GePt₂SiTi₂ [#115], Ir_Pt, 1-in-8 replacement
functional: GGA-PBEsol
substitution energy: 0.7 eV

GeSi [#44], Sb_Ge, 1-in-16 replacement
functional: GGA-PBE
remark: doubtful: it includes the strain energy of another functional's geometry
substitution energy: 0.8 eV